DFT results

When LaRhPdAs2 [P4/nmm, tetragonal] is calculated with DFT-r2SCAN, the real dielectric function ε1(633 nm) is -0.42 and the ε2 at 633 nm is 9.9.
When PbAc2Br2 [R-3m, rhombohedral] is calculated with r²SCAN+rVV10, the occupied Ac 5f band centre relative to the VBM is -2.62 eV, the 4p-projected electron count per Br site in the occupied bands is 5.3 and the occupied Br 4p band centre relative to the VBM is -4.51 eV.
When Li2ScPuSe4 [P2/m, monoclinic] is calculated with DFT-HSE06, the calculated direct band gap is 1.41 eV.
We ran DFT-r2SCAN on MnNi2Pt8 [C2/m, monoclinic] and found that its slope of ln(magnetic moment) vs. ln(volume) is 0.77 and its K is 229 GPa.
When HfTiAg [P4/nmm] is calculated with DFT-r2SCAN, the G-modulus is 53.2 GPa, the Young's modulus of elasticity is 139 GPa, the negative ratio of transverse to axial strain is 0.31, the volumetric mass density is 9.90 g/cm^3, the K is 119 GPa and the elastic anisotropy (universal index) is 0.73.
We ran DFT-HSE06 on ice XI (dihydrogen monoxide) and found that its calculated band gap is 7.39 eV. In experiments on H2O (ice, P63/mmc), the optical gap is 7.4 eV (ultraviolet absorption edge).
We ran DFT-r2SCAN on YMgAu4 [C2/m, monoclinic] and found that its G-modulus is 32.7 GPa, its Young's modulus of elasticity is 88.7 GPa, its negative ratio of transverse to axial strain is 0.36, its volumetric mass density is 12.9 g/cm^3, its K is 100 GPa and its elastic anisotropy (universal index) is 1.1.
When TaS2Br2 [P-1, triclinic] is calculated with DFT-HSE06, the calculated direct band gap is 2.46 eV, the calculated electronic band gap Eg with SOC included is 2.37 eV and the calculated smallest direct gap including spin–orbit coupling (SOC) is 2.43 eV.